2D heterostructure phosphorene/In2Se3-tet
functional: HSE06 with r2SCAN's spin-orbit shift
calculated bandgap of In2Se3-tet: 1.50 eV
calculated bandgap of phosphorene: 1.55 eV